Simulation summary

HSE06 gives SrCrN₂ (space group Cmce, no. 64) a computed direct gap Eg^dir of 1.31 eV. HSE06 gives SrAs4 (space group P41212) a computed direct gap Eg^dir of 1.66 eV and a computed electronic band gap Eg with SOC included of 1.52 eV.